Calculated properties

HSE06 run on orthorhombic AgGaTeSe(011) surface (I212121, No. 24), outermost layer Ag, subsurface Te, from the bulk band edges finished: ionisation energy = 5.52 eV
HSE06 run on orthorhombic KTb2CuS4(001) surface (Cmcm, No. 63), outermost layer a half layer of KCuS, subsurface S, from the bulk band edges (remark: 4f levels left out) finished: ionisation energy = 5.30 eV